Simulation summary

[DFT (r2SCAN)] NbPd6Pt2 (C2/m): perceptual lightness L* = 84, colour parameter a* = 0.00, b* value = 0.00, C* value in CIELAB color space = 0.00
[DFT (r2SCAN)] MgNi6Sn (P-6m2, hexagonal): computed energy band gap = 0.00 eV
[DFT (r2SCAN)] Ta6NbRu5 (Immm, orthorhombic): second-order elastic constant C11 = 384 GPa, second-order elastic constant C12 = 205 GPa, second-order elastic constant C13 = 203 GPa, second-order elastic constant C22 = 325 GPa, second-order elastic constant C23 = 203 GPa, second-order elastic constant C33 = 384 GPa
[r²SCAN+rVV10] La6As5S (C2/m): average atomic basin volume of lanthanum from Bader analysis = 22.9 Å^3, average atomic basin volume of arsenic from Bader analysis = 35.3 Å^3, average atomic basin volume of sulfur from Bader analysis = 30.9 Å^3
[r²SCAN shifted to the HSE06 gap] Mg2MnNpO8 (Cmmm): computed E_onset − Eg = 0.01 eV, direct absorption edge (α = 10 μm⁻¹) = 0.67 eV, α at 589 nm (direct transitions only) = 8.2 per μm, ideal solar cell efficiency for a 0.5 μm thick absorber with direct absorption only = 16.3 %
[DFT (r2SCAN)] CoNi4Ir2 (C2/m, monoclinic): magnetization M = 0.91 μB per atom
[r²SCAN+rVV10] C6H10N8S2 (C2/c, monoclinic): E above hull = 294 meV per atom, cohesive energy of the solid = 4.32 eV per atom, density = 1.63 g/cc
[r²SCAN+rVV10] Li3Sm2DyTe6 (C2/m): volume per atom = 29.0 Å³/atom